Simulation summary

Ba1 Hf2 O6 Sr1 (R3m, rhombohedral) by DFT (PBEsol) -> density 7.973 g/cm³, mean distance to the nearest neighbour 2.219 Å, lattice constant a 5.843 Å, lattice constant c 14.32 Å, mean distance from the Hf site to its 6 nearest neighbours 2.067 Å
VAu (P4/mmm), +3% uniaxial strain along [001] by DFT (r2SCAN) -> volume 15.3 Å³ per atom